DFT results

When C14H11NO (#4) is calculated with r2SCAN+rVV10, the effective hole mass parallel to b is 1.6 m0 and the effective hole mass along the crystallographic c axis is 3.5 m0. We ran r2SCAN+U+rVV10 on Mn3InI8 (#166) and found that its local magnetic moment on Mn is 4.63 μ_B and its local magnetic moment on In is -0.11 μ_B.